breyite (CaSiO3) in P-1, Pd substituting for Si (site 2 of 3), 1 in 6 / AM05 (remark: doubtful: it includes the strain energy of another functional's geometry) / ΔE_sub 9.76 eV
NbNi2Al in P63/mmc / BLYP / electronic density of states near the Fermi level (within about 0.4 eV) 0.595 states/eV per atom
LaAlO3 in C2/c, (010) facet, d_slab = 9.8 Å / PBEsol+D3 / surface energy per unit area 1.41 J/m^2
ScPd5In2 in I4/mmm / PBEsol / electronic density of states near the Fermi level (within about 0.4 eV) 0.320 states/eV per atom